Relaxed structures from a DFT study of interstitial H near the interface of Al2O3 on Ge(001)

They can include metastable forms and reference structures, such as a clean host or a free molecule. Learned potentials proposed many of the starting structures, and made any amorphous part.

A periodic cell (Al52Ge96H5O90, charge -1), relaxed in r2SCAN:
243
Lattice="11.3521 0 0 0 11.3521 0 0.9681 0.4424 29.8057" pbc="T T T"
O 8.508 8.745 0.088
Ge 4.403 4.451 0.292
Ge 5.043 10.577 0.43
Ge 2.103 1.959 0.473
Ge 7.44 1.498 0.707
Ge 10.627 4.894 0.731
Ge 1.131 6.532 0.816
Ge 7.471 7.416 0.836
Ge 9.871 9.715 0.877
Ge 3.375 0.34 1.888
Ge 0.319 3.022 1.893
Ge 5.886 3.042 1.852
Ge 3.058 5.641 2.013
Ge 5.826 8.771 1.979
Ge 8.865 5.837 2.113
Ge 0.242 8.464 2.062
Ge 8.749 0.089 2.17
Ge 1.766 10.124 3.204
Ge 4.437 7.224 3.329
Ge 10.287 1.553 3.37
Ge 7.333 4.383 3.356
Ge 4.672 1.626 3.482
Ge 1.713 4.29 3.509
Ge 7.334 9.997 3.528
Ge 10.198 7.225 3.626
Ge 0.369 0.137 4.764
Ge 8.805 2.974 4.776
Ge 5.94 5.848 4.769
Ge 3.087 8.683 4.758
Ge 5.976 0.126 4.899
Ge 3.163 2.931 4.901
Ge 0.29 5.737 4.904
Ge 8.772 8.646 4.965
Ge 4.559 4.426 6.248
Ge 1.696 7.245 6.238
Ge 4.516 10.054 6.243
Ge 10.255 10.108 6.244
Ge 1.735 1.516 6.289
Ge 7.417 1.558 6.264
Ge 10.194 4.356 6.278
Ge 7.34 7.198 6.299
Ge 8.841 0.157 7.688
Ge 0.279 2.95 7.674
Ge 5.975 2.988 7.662
Ge 3.131 5.833 7.662
Ge 8.787 5.783 7.688
Ge 0.273 8.648 7.667
Ge 5.933 8.652 7.677
Ge 3.138 11.451 7.699
Ge 4.559 1.548 9.097
Ge 10.236 1.562 9.127
Ge 1.703 4.396 9.083
Ge 7.395 4.373 9.105
Ge 4.532 7.241 9.096
Ge 10.201 7.221 9.107
Ge 1.696 10.051 9.086
Ge 7.383 10.073 9.085
Ge 6.005 0.163 10.536
Ge 3.09 2.937 10.507
Ge 8.8 2.963 10.536
Ge 5.977 5.822 10.467
Ge 11.645 5.812 10.533
Ge 3.094 8.639 10.497
Ge 8.779 8.647 10.526
Ge 11.669 11.488 10.5
Ge 4.552 4.394 11.823
Ge 10.246 4.349 11.947
Ge 7.343 7.213 11.95
Ge 4.505 10.08 11.867
Ge 10.22 10.114 11.884
Ge 1.682 1.521 12
Ge 7.43 1.564 12.015
Ge 1.691 7.271 11.97
Ge 5.929 3.045 13.309
Ge 3.166 5.778 13.253
Ge 8.821 5.782 13.322
Ge 5.863 8.67 13.298
Ge 11.616 8.767 13.35
Ge 3.137 11.434 13.39
Ge 8.943 11.516 13.416
Ge 11.548 2.865 13.454
Ge 1.795 4.314 14.638
Ge 7.345 10.094 14.601
Ge 4.645 1.495 14.726
Ge 4.466 7.21 14.749
Ge 10.185 7.31 14.686
Ge 7.448 4.326 14.777
Ge 1.633 10.159 14.916
Ge 10.118 1.63 15.151
Ge 11.757 5.882 15.83
Ge 6.445 0.499 15.981
Ge 6.255 6.064 15.985
Ge 8.551 8.588 16.028
Ge 3.103 2.797 16.102
Ge 2.769 8.364 16.148
Ge 7.929 2.478 16.382
Ge 0.56 0.447 16.569
O 7.455 7.252 16.671
O 1.492 7.057 16.824
H 11.035 5.192 17.001
O 1.759 1.92 17.09
O 6.379 3.141 17.375
O 9.093 9.518 17.377
H 5.938 11.528 17.375
O 3.58 9.141 17.453
O 3.583 3.551 17.642
O 5.772 5.855 17.715
O 8.702 2.321 18.07
O 11.702 11.015 18.093
O 6.472 9.171 18.192
Al 5.247 4.228 18.394
Al 6.593 7.362 18.538
Al 1.828 3.151 18.574
Al 0.995 6.755 18.59
Al 4.776 9.19 18.68
O 1.688 5.086 18.804
Al 7.049 2.415 18.988
O 11.397 3.061 18.994
Al 8.345 9.385 18.99
O 5.78 1.275 19.213
O 1.268 8.332 19.174
O 10.752 6.206 19.334
O 8.137 7.586 19.378
Al 11.698 9.784 19.382
Al 9.857 2.214 19.562
O 5.049 7.689 19.561
O 6.602 3.959 19.723
O 4.36 4.77 19.822
O 10.063 9.171 19.824
O 4.444 10.406 19.917
Al 11.189 4.578 20.052
O 7.702 10.659 20.06
O 2.48 3.007 20.222
Al 6.016 11.293 20.219
Al 2.708 4.924 20.332
Al 9.794 7.446 20.317
O 8.1 1.894 20.365
O 10.235 0.703 20.599
O 9.765 3.734 20.711
O 1.345 10.697 20.699
Al 5.622 4.423 21.137
O 2.959 6.579 21.068
Al 3.088 10.484 21.084
O 1.062 4.974 21.284
Al 4.529 7.504 21.26
Al 8.502 0.323 21.398
Al 8.399 3.113 21.635
Al 11.601 0.425 21.675
O 5.667 6.133 21.659
O 11.191 7.408 21.717
O 8.794 6.985 21.79
Al 2.713 2.39 21.874
Al 1.41 6.622 21.932
O 3.445 0.654 22.014
O 4.546 3.297 22.05
O 3.502 8.997 21.988
O 6.262 11.539 21.989
O 6.249 8.526 22.083
Al 7.083 6.99 22.246
O 0.961 1.882 22.324
O 7.236 4.191 22.34
O 8.723 1.681 22.639
O 8.487 10.344 22.708
Al 10.047 7.122 23.044
Al 4.903 0.605 23.066
Al 6.753 9.857 23.128
O 11.25 10.876 23.174
O 2.561 3.247 23.499
O 1.777 6.699 23.587
Al 3.838 9.067 23.747
Al 4.29 3.461 23.803
O 7.399 6.458 23.897
O 5.1 10.375 23.855
Al 9.731 10.268 24.029
Al 0.883 2.661 24.055
Al 7.128 4.568 24.103
O 10.447 5.796 24.168
O 9.979 8.454 24.192
O 4.813 1.831 24.316
O 4.452 7.594 24.318
Al 8.774 1.871 24.367
O 10.288 2.848 24.423
O 5.307 4.781 24.47
O 2.575 9.989 24.648
Al 1.034 10.884 24.574
O 7.29 2.795 24.719
Al 0.813 5.933 24.716
O 7.144 9.132 24.845
O 8.978 11.588 25.047
O 1.307 1.201 25.057
O 0.825 4.232 25.177
Al 10.024 4.39 25.339
Al 7.668 7.458 25.327
Al 4.912 6.339 25.373
O 8.283 4.755 25.52
O 11.18 10.068 25.597
Al 10.718 8.238 25.962
Al 5.172 1.523 26.069
O 12.031 6.964 26.149
O 6.548 0.402 26.256
Al 6.443 9.982 26.298
O 6.362 6.827 26.37
O 9.036 7.632 26.422
Al 3.261 10.103 26.378
O 3.737 0.553 26.457
O 2.735 3.036 26.582
Al 7.295 3.494 26.555
O 3.809 5.802 26.647
Al 2.118 1.388 26.764
O 5.512 3.112 26.848
Al 8.358 11.729 26.798
O 2.818 8.422 26.934
O 8.456 2.204 26.985
Al 0.94 3.81 26.963
O 4.905 9.563 26.953
O 10.455 4.055 27.051
O 1.7 10.914 27.224
Al 2.202 6.751 27.273
O 7.92 9.967 27.357
O 11.933 2.144 27.503
Al 3.617 4.208 27.493
Al 11.25 10.576 27.461
O 9.97 0.409 27.611
O 10.706 8.902 27.67
Al 10.127 2.292 27.791
O 1.848 5.028 27.837
O 7.414 4.836 27.943
H 8.373 4.968 28.026
Al 8.975 8.655 27.966
Al 6.583 6.535 28.151
Al 4.003 8.501 28.367
O 8.075 7.362 28.911
O 5.374 7.549 28.857
H 5.58 10.509 28.886
O 2.632 1.291 28.988
O 2.643 7.252 28.975
Al 2.188 10.954 28.993
H 11.017 5.074 29.159
O 3.973 3.722 29.306
O 11.806 10.753 29.313
O 3.379 9.824 29.38
O 9.617 2.632 29.466
O 7.339 0.755 29.676

A periodic cell (Al52Ge96H5O90, charge +1), relaxed in r2SCAN:
243
Lattice="11.3521 0 0 0 11.3521 0 0.9681 0.4424 29.8057" pbc="T T T"
O 8.496 8.734 0.066
Ge 10.475 4.824 0.429
Ge 4.979 10.555 0.429
Ge 4.353 4.267 0.5
Ge 1.978 1.992 0.554
Ge 0.993 6.469 0.794
Ge 7.35 1.366 0.911
Ge 7.465 7.409 0.851
Ge 9.865 9.654 0.885
Ge 3.308 0.326 1.877
Ge 0.246 3.163 1.929
Ge 5.914 3.016 1.996
Ge 3.028 5.763 1.976
Ge 5.82 8.784 1.964
Ge 8.906 5.814 2.074
Ge 0.228 8.428 2.087
Ge 8.832 0.038 2.244
Ge 1.729 10.117 3.223
Ge 4.449 7.264 3.343
Ge 10.313 1.604 3.404
Ge 7.361 4.459 3.401
Ge 4.59 1.583 3.516
Ge 1.754 4.319 3.501
Ge 7.312 9.994 3.549
Ge 10.159 7.218 3.637
Ge 0.356 0.142 4.788
Ge 8.791 2.984 4.801
Ge 5.918 5.871 4.798
Ge 3.065 8.69 4.773
Ge 5.968 0.136 4.917
Ge 3.151 2.953 4.933
Ge 0.303 5.759 4.892
Ge 8.76 8.654 4.984
Ge 1.722 1.524 6.306
Ge 7.404 1.573 6.283
Ge 4.555 4.435 6.274
Ge 10.209 4.368 6.273
Ge 7.332 7.213 6.32
Ge 1.685 7.254 6.256
Ge 4.504 10.057 6.252
Ge 10.239 10.118 6.262
Ge 8.827 0.166 7.7
Ge 0.27 2.958 7.687
Ge 5.971 2.999 7.683
Ge 3.119 5.841 7.676
Ge 8.796 5.791 7.687
Ge 0.263 8.658 7.679
Ge 5.922 8.663 7.693
Ge 3.133 11.46 7.707
Ge 4.554 1.554 9.107
Ge 10.228 1.568 9.134
Ge 1.695 4.402 9.094
Ge 7.403 4.381 9.109
Ge 4.523 7.246 9.105
Ge 10.199 7.227 9.116
Ge 1.692 10.058 9.092
Ge 7.375 10.081 9.097
Ge 6 0.168 10.544
Ge 3.083 2.941 10.512
Ge 8.799 2.969 10.543
Ge 5.979 5.829 10.465
Ge 11.639 5.817 10.541
Ge 3.087 8.645 10.502
Ge 8.773 8.651 10.531
Ge 11.664 11.494 10.503
Ge 4.554 4.396 11.817
Ge 4.501 10.083 11.869
Ge 10.22 10.115 11.884
Ge 1.678 1.524 12.004
Ge 7.429 1.565 12.016
Ge 10.245 4.351 11.953
Ge 7.339 7.216 11.953
Ge 1.689 7.273 11.972
Ge 3.167 5.779 13.248
Ge 5.927 3.046 13.303
Ge 8.817 5.782 13.32
Ge 5.86 8.672 13.297
Ge 11.615 8.768 13.35
Ge 3.135 11.437 13.389
Ge 8.941 11.513 13.413
Ge 11.547 2.868 13.456
Ge 1.799 4.313 14.634
Ge 7.345 10.091 14.599
Ge 4.649 1.494 14.719
Ge 4.467 7.207 14.744
Ge 10.186 7.304 14.677
Ge 7.446 4.322 14.77
Ge 1.639 10.155 14.912
Ge 10.125 1.618 15.144
Ge 11.759 5.881 15.821
Ge 6.448 0.498 15.976
Ge 6.252 6.055 15.975
Ge 8.554 8.576 16.014
Ge 3.107 2.792 16.091
Ge 2.776 8.362 16.144
Ge 7.946 2.468 16.357
Ge 0.57 0.435 16.56
O 7.453 7.242 16.668
O 1.489 7.062 16.816
H 11.038 5.194 16.995
O 1.772 1.903 17.08
O 6.376 3.13 17.379
O 9.102 9.501 17.365
H 5.938 11.522 17.368
O 3.577 9.116 17.469
O 3.579 3.542 17.642
O 5.772 5.841 17.71
O 8.709 2.32 18.05
O 11.716 11.003 18.086
O 6.48 9.159 18.19
Al 5.25 4.214 18.38
Al 6.605 7.343 18.516
Al 1.85 3.133 18.558
Al 0.992 6.757 18.57
Al 4.785 9.17 18.679
O 1.682 5.083 18.806
Al 7.05 2.404 18.966
O 11.42 3.05 18.971
Al 8.337 9.372 18.964
O 5.766 1.289 19.247
O 1.27 8.317 19.2
O 10.75 6.205 19.317
O 8.14 7.573 19.371
Al 11.697 9.775 19.372
Al 9.879 2.214 19.511
O 5.073 7.67 19.566
O 6.63 3.947 19.739
O 4.369 4.752 19.822
O 10.056 9.17 19.82
O 4.455 10.382 19.927
Al 11.209 4.577 20.013
O 7.702 10.649 20.042
O 2.486 3.003 20.227
Al 6.018 11.286 20.215
O 8.116 1.868 20.332
Al 2.71 4.922 20.318
Al 9.779 7.438 20.288
O 10.278 0.689 20.547
O 9.773 3.734 20.666
O 1.359 10.686 20.702
Al 5.619 4.408 21.121
O 2.972 6.572 21.06
Al 3.096 10.461 21.085
O 1.059 4.977 21.279
Al 4.541 7.488 21.252
Al 8.569 11.657 21.315
Al 8.402 3.114 21.571
Al 11.628 0.431 21.651
O 5.653 6.101 21.704
O 11.182 7.414 21.689
O 8.778 6.976 21.797
Al 2.737 2.382 21.865
Al 1.408 6.639 21.885
O 3.443 0.639 22.027
O 3.517 8.981 22.013
O 6.25 11.49 22.001
O 4.573 3.276 22.063
O 6.239 8.488 22.108
O 0.972 1.885 22.34
Al 7.077 6.956 22.272
O 7.266 4.181 22.353
O 8.837 1.668 22.555
O 8.501 10.335 22.659
Al 10.052 7.134 23.004
Al 4.899 0.577 23.071
Al 6.754 9.861 23.08
O 11.272 10.889 23.173
O 2.589 3.236 23.514
O 1.747 6.729 23.552
Al 4.312 3.439 23.806
Al 3.848 9.052 23.769
O 7.401 6.406 23.948
Al 9.75 10.232 23.938
O 5.116 10.359 23.892
Al 0.923 2.667 24.045
Al 7.101 4.558 24.096
O 10.415 5.8 24.152
O 10.005 8.451 24.17
O 4.837 1.808 24.327
Al 8.876 1.805 24.259
O 4.434 7.589 24.412
O 10.291 2.875 24.479
O 5.309 4.745 24.544
O 7.392 2.715 24.592
Al 1.045 10.903 24.578
Al 0.814 5.934 24.677
O 2.593 10.026 24.653
O 7.155 9.093 24.811
O 9.056 11.547 25
O 1.313 1.23 25.087
O 0.847 4.239 25.163
Al 9.935 4.452 25.25
Al 4.907 6.325 25.446
Al 7.648 7.445 25.359
O 11.246 10.024 25.619
O 8.185 4.676 25.664
Al 10.721 8.222 25.922
Al 5.195 1.443 26.062
O 12.038 6.964 26.109
Al 6.402 9.922 26.238
O 6.594 11.69 26.178
Al 7.342 3.192 26.33
O 9.061 7.568 26.398
Al 3.245 10.161 26.376
O 3.721 0.6 26.497
O 6.352 6.865 26.469
O 2.711 3.12 26.726
O 3.768 5.883 26.73
Al 8.376 11.584 26.703
Al 2.113 1.444 26.793
O 5.707 2.932 26.838
Al 0.969 3.897 26.93
O 4.865 9.589 26.936
O 8.57 2.101 26.953
O 10.48 4.424 27
O 2.716 8.549 26.997
O 1.677 11.003 27.248
Al 2.144 6.868 27.28
O 7.908 9.886 27.296
O 11.794 2.269 27.405
Al 11.302 10.445 27.462
H 10.177 5.116 27.602
O 9.96 11.58 27.623
Al 3.459 4.38 27.668
O 10.721 8.802 27.667
Al 10.126 1.973 27.799
O 1.765 5.132 27.877
Al 8.98 8.602 27.956
Al 6.385 6.819 28.283
Al 3.87 8.626 28.462
H 5.593 10.573 28.834
O 6.189 5.182 28.867
O 8.013 7.392 28.904
O 2.456 1.421 28.988
O 2.566 7.33 28.991
Al 2.123 11.061 29.025
O 5.267 7.824 29.06
O 11.764 10.736 29.307
O 9.59 2.553 29.439
O 3.931 3.775 29.379
O 3.329 9.977 29.448
O 7.33 0.75 29.719
H 10.069 3.338 29.786

A periodic cell (Al52Ge96H5O90, net moment 1 μB), relaxed in r2SCAN:
243
Lattice="11.3521 0 0 0 11.3521 0 0.9681 0.4424 29.8057" pbc="T T T"
O 8.529 8.778 0.078
Ge 5 10.559 0.436
Ge 2.125 2.007 0.5
Ge 4.41 4.275 0.452
Ge 7.373 1.39 0.832
Ge 10.632 4.916 0.792
Ge 1.102 6.583 0.822
Ge 7.472 7.471 0.838
Ge 9.903 9.711 0.871
Ge 3.328 0.315 1.874
Ge 0.329 3.024 1.904
Ge 5.918 2.994 1.974
Ge 3.092 5.753 1.962
Ge 5.831 8.804 1.988
Ge 8.845 5.874 2.118
Ge 0.248 8.49 2.103
Ge 8.832 0.072 2.208
Ge 1.767 10.131 3.253
Ge 10.308 1.595 3.414
Ge 7.348 4.43 3.401
Ge 4.471 7.265 3.355
Ge 4.605 1.575 3.513
Ge 1.763 4.314 3.464
Ge 7.334 10.024 3.542
Ge 10.189 7.245 3.642
Ge 0.357 0.136 4.793
Ge 8.786 2.974 4.804
Ge 5.925 5.86 4.802
Ge 3.066 8.666 4.785
Ge 5.975 0.136 4.925
Ge 3.149 2.95 4.915
Ge 0.314 5.751 4.881
Ge 8.767 8.666 4.983
Ge 1.722 1.526 6.304
Ge 7.406 1.57 6.297
Ge 4.552 4.425 6.271
Ge 10.207 4.366 6.266
Ge 1.695 7.237 6.268
Ge 7.338 7.213 6.316
Ge 4.508 10.048 6.253
Ge 10.248 10.117 6.274
Ge 8.822 0.152 7.706
Ge 0.266 2.954 7.688
Ge 5.956 2.987 7.685
Ge 3.115 5.815 7.681
Ge 8.796 5.789 7.687
Ge 0.261 8.64 7.679
Ge 5.922 8.656 7.696
Ge 3.131 11.454 7.706
Ge 4.547 1.547 9.118
Ge 10.223 1.559 9.136
Ge 1.692 4.39 9.106
Ge 7.391 4.376 9.106
Ge 4.518 7.233 9.103
Ge 10.195 7.221 9.124
Ge 1.685 10.051 9.09
Ge 7.372 10.073 9.107
Ge 5.988 0.156 10.549
Ge 3.066 2.92 10.519
Ge 8.787 2.961 10.541
Ge 5.969 5.82 10.47
Ge 11.631 5.804 10.545
Ge 3.081 8.635 10.501
Ge 8.762 8.637 10.537
Ge 11.656 11.484 10.508
Ge 4.539 4.384 11.818
Ge 4.49 10.073 11.877
Ge 10.207 10.105 11.889
Ge 1.666 1.514 12.018
Ge 7.417 1.557 12.02
Ge 10.233 4.341 11.957
Ge 7.328 7.208 11.961
Ge 1.679 7.265 11.975
Ge 5.912 3.038 13.308
Ge 3.153 5.768 13.254
Ge 8.802 5.769 13.323
Ge 5.843 8.658 13.303
Ge 11.603 8.758 13.356
Ge 3.117 11.42 13.395
Ge 8.926 11.503 13.42
Ge 11.525 2.854 13.462
Ge 1.778 4.305 14.638
Ge 7.326 10.081 14.605
Ge 4.631 1.484 14.721
Ge 10.17 7.293 14.681
Ge 7.434 4.313 14.778
Ge 4.451 7.198 14.754
Ge 1.625 10.145 14.923
Ge 10.106 1.614 15.155
Ge 11.736 5.867 15.831
Ge 6.424 0.486 15.982
Ge 6.239 6.048 15.982
Ge 8.539 8.568 16.021
Ge 3.088 2.783 16.094
Ge 2.755 8.348 16.153
Ge 7.925 2.455 16.362
Ge 0.55 0.427 16.565
O 7.443 7.232 16.675
O 1.462 7.051 16.829
H 11.015 5.176 17.002
O 1.754 1.897 17.087
O 6.358 3.132 17.377
O 9.092 9.486 17.375
H 5.9 11.498 17.364
O 3.562 9.111 17.471
O 3.561 3.543 17.641
O 5.754 5.842 17.715
O 8.692 2.322 18.053
O 11.695 10.995 18.091
O 6.467 9.152 18.193
Al 5.231 4.216 18.385
Al 6.589 7.34 18.528
Al 1.833 3.134 18.562
Al 0.974 6.755 18.584
Al 4.772 9.171 18.679
O 1.664 5.082 18.815
Al 7.033 2.411 18.969
O 11.403 3.05 18.975
Al 8.331 9.365 18.977
O 5.754 1.289 19.237
O 1.258 8.317 19.204
O 10.735 6.205 19.331
O 8.123 7.569 19.388
Al 11.684 9.773 19.381
Al 9.857 2.216 19.519
O 5.05 7.673 19.569
O 6.605 3.954 19.732
O 4.353 4.768 19.821
O 10.046 9.162 19.834
O 4.444 10.39 19.92
Al 11.194 4.574 20.022
O 7.693 10.652 20.039
O 2.479 3.003 20.222
Al 6.009 11.29 20.211
O 8.096 1.879 20.335
Al 2.695 4.919 20.327
Al 9.769 7.432 20.317
O 10.255 0.694 20.547
O 9.756 3.737 20.668
O 1.347 10.695 20.696
Al 5.609 4.426 21.125
O 2.947 6.567 21.08
Al 3.085 10.474 21.079
O 1.046 4.961 21.287
Al 4.513 7.492 21.254
Al 8.541 11.665 21.329
Al 11.611 0.442 21.645
Al 8.387 3.123 21.58
O 5.64 6.123 21.7
O 11.161 7.385 21.719
O 8.766 6.976 21.814
Al 2.717 2.392 21.869
Al 1.387 6.613 21.919
O 3.436 0.651 22.016
O 3.504 8.989 21.999
O 6.252 11.514 21.991
O 4.553 3.301 22.059
O 6.237 8.514 22.107
O 0.958 1.895 22.326
O 7.254 4.212 22.337
Al 7.062 6.979 22.274
O 8.807 1.676 22.557
O 8.493 10.344 22.669
Al 10.029 7.111 23.047
Al 4.896 0.6 23.058
Al 6.752 9.874 23.098
O 11.262 10.894 23.156
O 2.565 3.256 23.503
O 1.722 6.704 23.583
Al 4.29 3.466 23.807
Al 3.846 9.069 23.752
O 7.391 6.44 23.949
O 5.105 10.379 23.874
Al 0.892 2.687 24.044
Al 9.748 10.252 23.959
Al 7.111 4.587 24.09
O 10.375 5.791 24.222
O 10 8.462 24.178
O 4.827 1.833 24.306
Al 8.854 1.828 24.263
O 10.287 2.874 24.444
O 4.44 7.606 24.383
O 5.305 4.773 24.525
O 7.37 2.756 24.57
O 2.581 10.021 24.635
Al 1.042 10.917 24.555
Al 12.123 5.935 24.716
O 7.143 9.121 24.83
O 9.028 11.57 24.998
O 1.314 1.236 25.06
O 0.831 4.246 25.186
Al 9.947 4.401 25.378
Al 4.908 6.348 25.429
Al 7.652 7.47 25.366
O 11.222 10.075 25.597
O 8.168 4.706 25.668
Al 10.719 8.269 25.939
Al 5.18 1.471 26.042
O 12.01 6.987 26.136
O 6.578 11.726 26.173
Al 7.3 3.241 26.316
Al 6.416 9.968 26.261
O 3.731 0.581 26.447
O 9.05 7.645 26.414
Al 3.244 10.148 26.358
O 6.352 6.88 26.465
O 2.749 3.111 26.64
O 3.764 5.895 26.701
Al 8.382 11.665 26.726
Al 2.143 1.441 26.76
O 5.658 2.979 26.812
O 8.493 2.137 26.93
Al 0.92 3.84 26.955
O 2.75 8.515 26.956
O 4.879 9.596 26.954
O 10.433 4.026 27.06
O 1.707 10.982 27.234
Al 2.135 6.848 27.265
O 7.917 9.965 27.322
Al 11.285 10.571 27.446
O 11.944 2.163 27.488
Al 10.162 2.236 27.645
Al 3.457 4.37 27.586
O 9.987 11.749 27.588
O 10.719 8.912 27.664
O 1.763 5.102 27.851
Al 8.989 8.675 27.952
Al 6.424 6.822 28.272
Al 3.887 8.614 28.42
O 6.365 5.19 28.9
O 8.014 7.478 28.904
H 5.596 10.526 28.863
O 2.637 1.395 28.968
O 2.538 7.341 28.969
O 5.238 7.753 29.047
Al 2.163 11.069 29.006
H 11.025 5.101 29.21
O 4 3.839 29.288
O 11.789 10.814 29.306
O 9.529 2.667 29.392
H 9.425 3.63 29.414
O 3.322 9.932 29.44
O 7.332 0.747 29.686
